First-principles data

[HSE06 hybrid DFT] interstitial oxygen near the interface between amorphous HfO2 and the underlying amorphous In2O3, on the a-In2O3 side, 6.9 Å from interface 1, bonds: 2 O at charge +2, 4 In at charge -2 (remark: one site in one model; one charge is only metastable; the glass itself may hold the carrier; its depth differs with its charge; this method missed its lab check; includes rebonding): vertical charge transition level above the VBM of amorphous In2O3 (charge -1 → 0) = 0.10 eV, Franck-Condon relaxation energy in charge state 0 after the vertical transition from -1 = 2.50 eV, configuration coordinate displacement ΔQ for the 0/-1 transition = 21.6 amu^½ Å